First-principles data

formula & symmetry & system & functional & remark & quadrupolar coupling constant of ⁹¹Zr [MHz] \\
\hline
HfZrO4 (HZO) & Pc & magnesium–tungsten complex (Mg_Hf–W_Hf), polar orthorhombic phase, Hf and Zr in alternate (001) planes, charge -2, spin 1, about C1 symmetry, nucleus: Zr with 7 O at 2.03 to 2.26 Å, 3.4 Å from the atom with the most spin & DD-PBE0 on HSE06 geometries & not checked against measurements & -19.7 \\
m-zirconia & - & fluorine–fluorine complex (F_O–F_i), charge -1, spin 1/2, on the O site with 3 Zr at a mean 2.09 Å, about C1 symmetry, nucleus: Zr with 7 O at 2.07 to 2.32 Å, 3.37 Å from the atom with the most spin & r2SCAN on HSE06 geometries & not checked against measurements & -17.1 \\